triclinic C11H10CuN4O5 (P-1) by r2SCAN+rVV10 → magnetic moment per atom 0.00 μB per atom
Y4Cu2S (C2/m) by DFT-r2SCAN → elastic stiffness C46 8.2 GPa
tetragonal Cs4HfSe4 (I-42m) by r2SCAN+rVV10 → shortest Hf–Se bond length 2.51 Å, shortest Cs–Se bond length 3.62 Å
orthorhombic AuF (Pnma) by r2SCAN+rVV10 → σ_abs/V for a small spherical nanoparticle in water at λ = 400–700 nm 10 μm²/μm³, σ_abs/V for a small spherical nanoparticle in water at λ = 700–1350 nm 2.2 μm²/μm³
triclinic MgCo4(P2O7)4 (P1) by r2SCAN+U → modulus of rigidity (G) 34.4 GPa, elastic modulus 86.1 GPa, lateral contraction ratio ν 0.25, density ρ 3.18 g/cc, incompressibility K 53.3 GPa, elastic anisotropy (universal index) 1.1
triclinic AgCu5F12 (P-1) by r2SCAN+U → volume per atom 12.0 A^3/atom
triclinic C20H8CoN6S8 (P-1) by r2SCAN+rVV10 → mh* (4° from b) 4.8 m₀, hole effective mass at 12° from the c* axis 20 m₀
tetragonal Pd2PtAu (P4/mmm) by DFT-r2SCAN → shortest Pd–Pt bond length 2.77 Å, first-neighbor distance r(Au–Au) 2.81 Å
Sc4Ni3Cu2 (C2/m) by DFT-r2SCAN → imaginary part of the interband dielectric function at 3 eV 12, imaginary part of the interband dielectric function at 5 eV 8.0
tetragonal Sr2CuAg3Sn4 (P-4m2) by DFT-r2SCAN → density of states at the Fermi energy including spin-orbit interaction 0.39 per eV per atom
orthorhombic MgTi5Pt6 (Immm) by DFT-r2SCAN → shortest Ti–Pt bond length 2.70 Å, shortest Mg–Pt bond length 2.75 Å
rhombohedral Sb4As3 (R-3m) by r2SCAN+rVV10 → volume per atom 26.7 A^3/atom
monoclinic RbPbMnCl5 (C2/c) by r2SCAN+U+rVV10 → electric field gradient Vzz at Rb 4.43 ×10²¹ V/m², ηQ(Rb) 0.25, size of the Rb NMR quadrupolar coupling CQ 14.3 MHz, maximum rubidium nuclear quadrupole resonance (NQR) frequency 7.22 MHz, electric field gradient Vzz at Pb -20.9 ×10²¹ V/m², ηQ(Pb) 0.11
orthorhombic Sr2Au2Bi (Immm) by r2SCAN+rVV10 → worst-axis resistivity scaling figure of merit ρ0 × λ 32.1 ×10⁻¹⁶ Ω m²
orthorhombic BaSrAuGe3 (Fmmm) by DFT-r2SCAN → formation enthalpy -0.71 eV/atom
monoclinic Ca2Pd2P (C2/c) by DFT-r2SCAN → ωp 1.66 eV, square root of the mean-square Fermi velocity 2.96 ×10⁵ m/s, interconnect figure of merit ρλ 56.8 ×10⁻¹⁶ Ω m², smallest principal plasma frequency 1.22 eV, Drude plasma energy (maximum over directions) 2.06 eV, electrical resistivity times electron mean free path (ρ·λ) for transport along the best axis 40.3 ×10⁻¹⁶ Ω m²